Li3 Sn1 (Fm3̄m, #225), wavelength: 555, thickness: 10
functional: PBEsol
difference in %R between polarizations (λ = 555 nm): 0 points

Li3BaHg2 (P6/mmm), wavelength: 555, thickness: 10
functional: PBEsol
difference in %R between polarizations (λ = 555 nm): 19 points

CaTaN2 (Fd-3m), wavelength: 555, thickness: 200
functional: PBEsol
difference in %R between polarizations (λ = 555 nm): 0 points

Al1 B4 Sc1 (P6/mmm, #191), wavelength: 555, thickness: 10
functional: PBEsol
difference in %R between polarizations (λ = 555 nm): 5 points